KAgOsBr6 in P312; r²SCAN+rVV10 shifted to the HSE06 gap; refractive index at long wavelengths: 2.38; electronic permittivity: 5.64; refractive index at 589 nm: 1.56; birefringence at long wavelengths: 0.468; birefringence at 589 nm: 0.859; onset of direct absorption at 1 per μm: 1.30 eV
monoclinic K3NpTi2Se6 in C2/m, no. 12; r²SCAN+rVV10 shifted to the HSE06 gap; refractive index at long wavelengths: 2.79; electronic permittivity: 7.79; refractive index at 589 nm: 2.03; birefringence at long wavelengths: 0.996; birefringence at 589 nm: 0.363; onset of direct absorption at 1 per μm: 1.38 eV
monoclinic Na2ZnMnO4 in P2/m, no. 10; r²SCAN+U shifted to the HSE06 gap; refractive index at long wavelengths: 2.08; electronic permittivity: 4.33; refractive index at 589 nm: 2.18; birefringence at long wavelengths: 0.240; birefringence at 589 nm: 0.295; onset of direct absorption at 1 per μm: 2.99 eV
monoclinic Fe2VO4 (vanadium ferrite) in C2/m, no. 12; r²SCAN+U shifted to the HSE06 gap; refractive index at long wavelengths: 2.32; electronic permittivity: 5.37; refractive index at 589 nm: 2.58; birefringence at long wavelengths: 0.090; birefringence at 589 nm: 0.174; onset of direct absorption at 1 per μm: 2.35 eV
C10H16Cl2N4O3 in P-1; r²SCAN+rVV10 shifted to the HSE06 gap; refractive index at long wavelengths: 1.79; electronic permittivity: 3.22; refractive index at 589 nm: 1.89; birefringence at long wavelengths: 0.539; birefringence at 589 nm: 0.707; onset of direct absorption at 1 per μm: 3.49 eV
monoclinic NaVP2Se6 in C2, no. 5; r²SCAN+rVV10 shifted to the HSE06 gap; refractive index at long wavelengths: 2.60; electronic permittivity: 6.77; refractive index at 589 nm: 2.83; birefringence at long wavelengths: 0.368; birefringence at 589 nm: 0.563; onset of direct absorption at 1 per μm: 1.81 eV
hexagonal BaNb4O11 in P6_322, no. 182; r²SCAN shifted to the HSE06 gap; refractive index at long wavelengths: 2.27; electronic permittivity: 5.16; refractive index at 589 nm: 2.36; birefringence at long wavelengths: 0.085; birefringence at 589 nm: 0.094; Abbe number: 19
AgHgPO4 in Fdd2; r²SCAN shifted to the HSE06 gap; refractive index at long wavelengths: 1.95; electronic permittivity: 3.79; refractive index at 589 nm: 2.03; birefringence at long wavelengths: 0.079; birefringence at 589 nm: 0.070; onset of direct absorption at 1 per μm: 2.54 eV
monoclinic Cu2ZrS3 in C2/m, no. 12; r²SCAN shifted to the HSE06 gap; refractive index at long wavelengths: 2.93; electronic permittivity: 8.61; refractive index at 589 nm: 3.46; birefringence at long wavelengths: 0.126; birefringence at 589 nm: 0.379; onset of direct absorption at 1 per μm: 1.77 eV
monoclinic La4Al6O15 in C2/c, no. 15; r²SCAN shifted to the HSE06 gap; refractive index at long wavelengths: 1.80; electronic permittivity: 3.22; refractive index at 589 nm: 1.82; birefringence at long wavelengths: 0.016; birefringence at 589 nm: 0.016; Abbe number: 49
monoclinic Na3Y2PuTe6 in C2/m, no. 12; r²SCAN+rVV10 shifted to the HSE06 gap; refractive index at long wavelengths: 2.51; electronic permittivity: 6.28; refractive index at 589 nm: 2.77; birefringence at long wavelengths: 0.177; birefringence at 589 nm: 0.320; onset of direct absorption at 1 per μm: 2.20 eV
monoclinic Cs2CuBr3 in C2/c, no. 15; r²SCAN+rVV10 shifted to the HSE06 gap; refractive index at long wavelengths: 1.75; electronic permittivity: 3.06; refractive index at 589 nm: 1.78; birefringence at long wavelengths: 0.064; birefringence at 589 nm: 0.072; Abbe number: 33
monoclinic MoTe3 in P2_1/c, no. 14; r²SCAN+rVV10 shifted to the HSE06 gap; refractive index at long wavelengths: 4.63; electronic permittivity: 21.4; refractive index at 589 nm: 4.24; birefringence at long wavelengths: 1.674; birefringence at 589 nm: 1.129; onset of direct absorption at 1 per μm: 0.51 eV
Rb2CdZn2Se4 in C2/m; r²SCAN+rVV10 shifted to the HSE06 gap; refractive index at long wavelengths: 2.31; electronic permittivity: 5.33; refractive index at 589 nm: 2.45; birefringence at long wavelengths: 0.082; birefringence at 589 nm: 0.108; onset of direct absorption at 1 per μm: 2.91 eV
tetragonal Rb4OsO4 in I4/m, no. 87; r²SCAN shifted to the HSE06 gap; refractive index at long wavelengths: 1.89; electronic permittivity: 3.56; refractive index at 589 nm: 1.96; birefringence at long wavelengths: 0.158; birefringence at 589 nm: 0.172; onset of direct absorption at 1 per μm: 2.90 eV
tetragonal CdIn2Se4 (cadmium indium selenide) in I-42m, no. 121; r²SCAN+rVV10 shifted to the HSE06 gap; refractive index at long wavelengths: 2.58; electronic permittivity: 6.68; refractive index at 589 nm: 2.87; birefringence at long wavelengths: 0.015; birefringence at 589 nm: 0.083; onset of direct absorption at 1 per μm: 1.78 eV
rhombohedral SrSnB2S6 in R-3, no. 148; r²SCAN shifted to the HSE06 gap; refractive index at long wavelengths: 2.41; electronic permittivity: 5.82; refractive index at 589 nm: 2.77; birefringence at long wavelengths: 0.402; birefringence at 589 nm: 0.722; onset of direct absorption at 1 per μm: 2.18 eV
Tl2TbHoS4 in P2/m; r²SCAN+rVV10 shifted to the HSE06 gap; refractive index at long wavelengths: 2.58; electronic permittivity: 6.68; refractive index at 589 nm: 2.76; birefringence at long wavelengths: 0.078; birefringence at 589 nm: 0.097; onset of direct absorption at 1 per μm: 3.25 eV
K2Ni(SeO4)2·6H2O in P21/c; r²SCAN+U shifted to the HSE06 gap; refractive index at long wavelengths: 1.56; electronic permittivity: 2.43; refractive index at 589 nm: 1.57; birefringence at long wavelengths: 0.012; birefringence at 589 nm: 0.012; Abbe number: 61 [experiment: size of the birefringence = 0.0246 (monoclinic Tutton's salt, single crystal, at 589 nm)]
Na5RhO4 in C2/m; r²SCAN shifted to the HSE06 gap; refractive index at long wavelengths: 1.91; electronic permittivity: 3.64; refractive index at 589 nm: 2.12; birefringence at long wavelengths: 0.277; birefringence at 589 nm: 0.584; onset of direct absorption at 1 per μm: 1.99 eV
Ac2AgSbO6 in C2/m; r²SCAN shifted to the HSE06 gap; refractive index at long wavelengths: 2.03; electronic permittivity: 4.12; refractive index at 589 nm: 2.07; birefringence at long wavelengths: 0.037; birefringence at 589 nm: 0.040; Abbe number: 32
rhombohedral BiSbO3 in R-3, no. 148; r²SCAN+rVV10 shifted to the HSE06 gap; refractive index at long wavelengths: 2.43; electronic permittivity: 5.89; refractive index at 589 nm: 2.55; birefringence at long wavelengths: 0.026; birefringence at 589 nm: 0.045; Abbe number: 15
orthorhombic AcInO3 in Pnma, no. 62; r²SCAN shifted to the HSE06 gap; refractive index at long wavelengths: 2.03; electronic permittivity: 4.13; refractive index at 589 nm: 2.07; birefringence at long wavelengths: 0.017; birefringence at 589 nm: 0.018; Abbe number: 35
Cs2RbAu3 in P4/mmm; r²SCAN shifted to the HSE06 gap + SOC; refractive index at long wavelengths: 2.52; electronic permittivity: 6.34; refractive index at 589 nm: 3.14; birefringence at long wavelengths: 0.033; birefringence at 589 nm: 0.079; onset of direct absorption at 1 per μm: 1.54 eV